DFT results

We ran r²SCAN+rVV10 on a Cl atom (bonded to W) of intact adsorbed WOCl4 on clean TiN(100) (adsorbate coverage of 0.86 per nm²) and found that its bond length Cl-W is 2.35 Å and its height above the adsorbate-free surface's top heavy atom is 4.5 Å.